Calculated properties

Task: estimate the RPBE result for diffusion of the pair of substitutional C and a vacancy on N sites in bulk WC-type TaN (remark: not checked against measurements).
Answer: activation energy for migration 3.98 eV

Q: What does LAK on r2SCAN geometries give for a Zn atom (bonded to 4 O; 3.00 Å from the defect) at interstitial H (charge -1; as a hydroxyl; nearest metals In at 2.4 Å, In at 2.5 Å, Zn at 2.6 Å, In at 2.7 Å and In at 2.8 Å) in amorphous oxide of In and Zn in the atomic ratio 2:1 (remark: such values missed their lab check; a learned potential made the glass; it may ionize in a larger cell; metals trap two of the electrons, and in HSE06 such forms are almost never as stable as charge +1; includes a lasting rearrangement of the glass; the sign means little, as η is near 1)?
A: The nuclear quadrupole coupling constant C_Q of ⁶⁷Zn is 21.5 MHz.

Task: estimate the G₀W₀@r2SCAN + r2SCAN relaxation energies result for tungsten replacing silicon in orthorhombic silicon carbodiimide nitride in No. 41 (remark: spin-orbit coupling matters here, and is left out; less sure for a partly filled d or f shell; the carriers may be the host's own; a charge may not be stable; the host's gap may be too narrow; not converged with the cell's size; not checked against measurements).
Answer: E(-/2-) - E_VBM 5.04 eV

Task: estimate the BEEF-vdW on rev-vdW-DF2 geometries result for an ordered monolayer of the phosphonic acid C2H7O3P (R-PO(OH)2 → RPO3H* + ½ H2, R = ethyl) on bare Pt(111) surface (molecular coverage 4.28 nm⁻², 2 per periodic cell) (remark: this kind of calculation missed its lab check; such changes were mostly too negative).
Answer: work function change upon coating -1.89 eV